Simulation summary

## InGaZnO4 (amorphous, quench rate = 3 K/ps), In atom (bonded to 5 O; 3.74 Å from the defect) at an O vacancy (charge +2; the missing O was bonded to 1 In, 1 Ga and 2 Zn; nearest metals Ga at 1.9 Å, In at 2.1 Å, Zn at 2.5 Å, Zn at 2.5 Å and In at 3.7 Å)
r2SCAN results
remark: not checked against measurements; a learned potential made the glass; without the cell's charged background, about 0.2 eV higher per unit of positive charge; with the core hole its sign may differ
initial-state In 1s binding-energy shift (relative to its element's mean in the defect-free film): 0.43 eV
initial-state In 1s binding-energy shift (relative to the same atom without the defect): 0.30 eV